1. W4Si3Ge5 in Imm2: DFT-r2SCAN heat of formation 0.0 eV/atom
2. ordered Cs$_{0.25}$K$_{0.75}$H in I4/mmm, at 4.5 GPa: DFT-r2SCAN (remark: without LO-TO splitting) highest-frequency Γ mode without LO–TO splitting 910 1/cm
3. CuIrZn$_{4}$ in P4/mmm: PET-OMAD-S (machine-learned potential) volume per atom 16 A^3/atom
4. PdAg in Fd-3m: PET-OMAD-S (machine-learned potential) heat of formation 0.0 eV/atom